DFT results

Compound; Space group; Method; Volume [Å³/atom]
Ag1 La11 O28 Ta4; No. 10; r2SCANh; 14.7
As4 Cd1 Ga2 Ge1; No. 121; r2SCAN; 24.0
Sr10La2Cu3O6N6; Immm; r2SCAN; 17.7
CsAlTaSi2N5; P3m1; r2SCAN+rVV10; 20.8